Calculated properties

[DD-PBE0 on HSE06 geometries] wurtzite ZnO (space group P63mc), Pd on Zn's site, charge -1, spin 1/2, about Cs symmetry, nucleus: Zn with 4 O at 1.97 to 1.98 Å, 5.05 Å from the atom with the most spin: quadrupole coupling eQVzz/h of ⁶⁷Zn = 1.26 MHz, net spin on the atom (in its Voronoi cell) = 0.002 electrons